Calculated properties

Compound  Symmetry  System  Method  Mean distance to the nearest neighbour [Å]  Distance between the film's outermost nuclei [Å]  Shortest distance between two atoms [Å]
ordered Ga0.2Al0.8P0.2Sb0.8 (100) surface  Imm2  slab thickness = 4.3 Å  hybrid DFT (HSE06)  2.490  3.049  2.295
ScCuSe2 (11-20) surface  P3m1  slab thickness = 3.9 Å  hybrid DFT (HSE06)  2.449  2.508  2.417
SrCaAu2Zn2  P-3m1  (11-20) surface, 11.3 Å film  DFT (r2SCAN)  2.771  9.052  2.542
Cd2ZnSe3  P31m  (10-10) surface, 18.8 Å film  DFT (r2SCAN)  2.515  17.44  2.375